Within GGA-PBEsol, Hf₂Ta₂C₃ (space group R3m, no. 160) is found to have a heat of formation of -0.75 eV atom⁻¹.

ScAl2 (space group Cmmm) was studied in DFT-LDA, where its DOS within ~0.4 eV of E_F equals 0.409 states/eV per atom.

Mg₂Pd₃Sn (space group P-3m1, no. 164) was studied in PET-OMat-S (machine-learned potential), where its G_VRH equals 30.55 GPa, its modulus of elasticity (Hill average) equals 83.36 GPa, its elastic stiffness constant C11 equals 161.6 GPa, its elastic stiffness constant C12 equals 75.45 GPa, its elastic stiffness constant C13 equals 66.94 GPa and its elastic stiffness constant C33 equals 179.9 GPa.

The (11-20) surface of Tl2GeF6 (space group P-3m1) (11.6 Å film) was studied in N12, where its ionization energy equals 7.64 eV.

A (101) slab of SrNi₄Ga₂ (space group I4/mcm, no. 140) (5.2 Å thick film) was studied in r²SCAN, where its surface energy γ equals 1.22 J/m2.

Within GGA-PBEsol, the point defect Ge_Si in Nb₅Cu₄Si₄ (space group I4/m, no. 87) (substitution level 1/12) (remark: doubtful: the cell isn't fully relaxed) is found to have a DOS within ~0.4 eV of E_F of 0.340 states/eV per atom.

Within HSE, Ti₃GaN₂ (space group P6₃/mmc, no. 194) is found to have a DOS within ~0.4 eV of E_F of 0.384 states/eV per atom.

Within DFT-LDA, a (010) slab of Mg₃PdAu (space group Cmcm, no. 63) (7.9 Å thick film) is found to have a work function Φ of 3.37 eV.

A (100) slab of HfPt₇ (space group I4/mmm, no. 139) (3.9 Å thick film) was studied in r²SCAN, where its theoretical bandgap equals 0.00 eV.

The point defect Sb_Sn (3-fold site) in Sr₃Zn₂Sn₄ (space group C2/m, no. 12) (substitution level 1/12) was studied in PET-OMat-S (machine-learned potential), where its substitutional energy equals -0.12 eV.

Within r²SCAN, Fe₂PtPdNi₂ (space group P4/mmm, no. 123) is found to have a unit-cell parameter a of 2.660 Å, a c of 10.78 Å, a mass per unit volume of 11.55 g cm⁻³, a mean nearest-neighbor separation of 2.544 Å and a shortest nearest-neighbor distance of 2.491 Å.

The point defect Sr_Y in YPt₃Ga₃ (space group R-3, no. 148) (substitution level 1/4) was studied in PET-OMat-S (machine-learned potential), where its substitutional energy equals 1.49 eV.